Simulation summary

amorphous SiO2 with 4.1 OH/nm², reaction O-[C3H9Si]* + HfCpCl3 → O-Hf(C5H5)Cl2* + [C3H9Si]Cl (HfCpCl3 = trichloro(cyclopentadienyl)hafnium) at a full inhibitor layer of (dimethylamino)trimethylsilane (bound by SiMe3(NMe2) + H* → SiC3H9* + C2H7N; 2.8 per nm²), slab cell with a surface area of 1.45 nm² / optB88-vdW//r²SCAN+rVV10 (remark: not checked against measurements; one patch of a glass that a learned potential made; the slab has a lower form) / apparent activation energy relative to the separated reactants: 1.17 eV / activation energy from the adsorbed state: 1.93 eV / ΔE, separated reactants → adsorbed products: -0.05 eV / reaction energy from the separated reactants to the separated products: 0.28 eV